Computed values

At the hybrid DFT (HSE06) level, interstitial Ti in wurtzite GaN in P63mc (charge +2, spin 1, about C3v symmetry, nucleus: Ga with 4 N at 1.82 to 2.12 Å and 1 Ti at 2.34 Å, 2.34 Å from the atom with the most spin, mean of 3 alike) shows a nuclear quadrupole coupling constant (NQCC) of gallium-69 of -64.0 MHz, an asymmetry parameter η of 0.29, a local spin population from Voronoi analysis of 0.038 electrons, a site-projected net spin of s character (PAW sphere) of 0.004 electrons, an atomic p spin population ρ$_p$ (PAW sphere) of 0.012 electrons and a d contribution to the site's PAW-sphere spin magnetisation of 0.017 electrons.